Simulation summary

r2SCAN+rVV10 gives a freestanding ($\bar{1}$01)-oriented monoclinic HfO$_{2}$ (P21/c) thin film with a thickness of 8 cation layers (with 3 HF taken up on each face per 35 Å² cell) (remark: not checked against measurements) an interlayer relaxation between cation layers 1 and 2 relative to the bulk (numbered from the surface, averaged over both faces) of -0.5 %, an interlayer relaxation between cation layers 2 and 3 relative to the bulk (numbered from the surface, averaged over both faces) of 0.9 %, an interlayer relaxation between cation layers 3 and 4 relative to the bulk (numbered from the surface, averaged over both faces) of -0.2 % and an interlayer relaxation between cation layers 4 and 5 relative to the bulk (numbered from the surface, averaged over both faces) of 0.0 %.
r2SCAN+rVV10 predicts that a free-standing (210) film of 3 cation layers cut from antipolar orthorhombic (Pbca) ZrO2 (indexed on a 10.1 × 5.3 × 5.1 Å cell, bare) (remark: this method missed its lab check; it may have no barrier to the lower form; only metastable) has a relaxation of the metal-layer spacing d_1,2 compared with the bulk crystal (first layer on the side with the higher vacuum energy level) of 6.3 % and a relaxation of the metal-layer spacing d_2,3 compared with the bulk crystal (first layer on the side with the higher vacuum energy level) of -16.2 %.